Calculations on a recoiling P atom in GaP (F-43m) (bonded to 4 Ga, 144-atom cell at 0 K, kicked about 3° off [111], 68° from pointing at a bonded neighbour, on a line that passes 2.0 Å from the Ga atom 4.0 Å ahead, one trajectory after a recoil of 11.9 eV) with r2SCAN (remark: not checked against measurements) yield a highest potential energy of any trajectory frame, referenced to the ideal crystal of 10.44 eV.

Calculations on the B knock-on in boron nitride (hexagonal BN structure, atom with 3 N neighbours, 192 atoms at 0 K, lattice from r2SCAN+rVV10, recoil direction [0.37 -1 0.63 0.62] (58° from a bond), passing 0.6 Å from the N atom 4.1 Å along the path, one run with a 39.1 eV recoil) with PBEsol on r²SCAN geometries (remark: not checked against measurements) yield a highest potential energy of any trajectory frame, referenced to the ideal crystal of 29.58 eV.

Calculations on a recoiling S atom in WS2 (2H polytype, bonded to 3 W, 150-atom cell at 0 K, at r2SCAN+rVV10's lattice, kicked along [-1 0.24 0.76 0.03], 38° from pointing at a bonded neighbour, on a line that passes 0.9 Å from the S atom 3.0 Å ahead, one trajectory after a recoil of 20.6 eV) with r2SCAN (remark: not checked against measurements) yield a highest potential energy of any trajectory frame, referenced to the ideal crystal of 16.34 eV.

With HSE06 on r²SCAN geometries, we obtain for a recoiling Al atom in AlF3 (α-AlF3 structure, bonded to 6 F, 176-atom cell at 0 K, kicked along [-0.73 1 -0.27 0.68], 43° from pointing at a bonded neighbour, on a line that passes 0.8 Å from the F atom 3.6 Å ahead, one trajectory after a recoil of 29.7 eV) (remark: not checked against measurements) a highest potential energy of any trajectory frame, referenced to the ideal crystal of 21.40 eV.

With HSE06 on r²SCAN geometries, we obtain for the Te knock-on in diantimony tritelluride (tetradymite structure, 3 bonded Sb neighbours, 140-atom simulation cell, 0 K, lattice from r2SCAN+rVV10, PKA velocity along [-0.48 1 -0.52 -0.01], misaligned 46° from the nearest bond direction, straight-line closest approach 0.2 Å to the Te atom 4.3 Å downstream, single MD trajectory after a 14.3 eV recoil) (remark: not checked against measurements) a highest potential energy of any trajectory frame, referenced to the ideal crystal of 9.36 eV.

With HSE06 on r²SCAN geometries, we obtain for the Hf knock-on in hafnium(IV) oxide (monoclinic P2_1/c baddeleyite structure with a < b < c and β = 99°, CN = 7 (O), 192-atom cell, 0 K, knock-on direction [-1 0.71 -0.52], 22° off aiming at a bonded neighbour, line of flight 0.8 Å from the O atom 4.9 Å in front, one MD trajectory after a 32.6 eV recoil) (remark: not checked against measurements) a highest potential energy of any trajectory frame, referenced to the ideal crystal of 24.32 eV.